Calculated properties

Compound, Space group, System, Method, Remark, Hafnium-177 hyperfine interaction tensor eigenvalue closest to zero [MHz], Intermediate-magnitude principal value of the ¹⁷⁷Hf hyperfine tensor [MHz], Largest-magnitude principal value of the ¹⁷⁷Hf hyperfine tensor [MHz]
monoclinic HfO2, P21/c, "interstitial Ru, charge -1, spin 1/2, about C1 symmetry, nucleus: Hf with 7 O at 2.06 to 2.32 Å and 1 Ru at 2.68 Å, 2.68 Å from the atom with the most spin", HSE06 hybrid DFT, hardly checked against measurements for such a metal; this charge is never the stable one; the isotropic part lacks core polarization, 8.09, 8.59, 13.1